SrAu2Ga2 (#129), neutral Ga vacancy (V_Ga), μ_Ga at the Ga-rich limit
functional: r²SCAN
formation energy E_f: 1.0 eV

Y5Al3C4 (#127)
functional: r²SCAN
elongation of the equilibrium crystal shape: 1.03
flatness of the Wulff construction: 1
relative area of the most exposed facet family in the Wulff construction: 34 %
weighted surface energy γ̄ (Wulff shape): 1.478 J/m²
5 nm particle formation energy: -0.320 eV/atom
sphericity of the equilibrium crystal shape: 0.95

Fe3Ni13 (P4/mmm)
functional: r²SCAN
cell volume per atom: 11 Å³/atom

ZrSb (#194)
functional: r²SCAN+rVV10
crystallographic density D_x: 7.00 g/cc
crystal binding energy relative to isolated atoms: 5.19 eV/atom
DOS at E_F: 0.655 per eV per atom

Bi7IrSb24S48 (#1)
functional: r²SCAN+D4
shear modulus of elasticity: 16 GPa
Young's modulus: 39 GPa

ZrTi2N(110) surface (#65)
functional: r²SCAN
surface formation energy: 2.4 J/m²

YP5 (P21/m), (100) surface
functional: r²SCAN
surface formation energy: 0.7 J/m²

Li3LaPd2(10-1) surface (#12)
functional: r²SCAN
work function: 2.9 eV

La5Ge4 (Pnma)
functional: r²SCAN
ΔH_f: -1.0 eV/atom

Sc4SiSe3 (#139)
functional: r²SCAN
ΔH_f: -1.6 eV/atom

Ag2Ga2Te3Se (#5)
functional: an optimally tuned hybrid with spin-orbit coupling
calculated electronic band gap: 1.3 eV

LaAsP4(100) surface (#11)
functional: r²SCAN+rVV10
ionization energy: 4.3 eV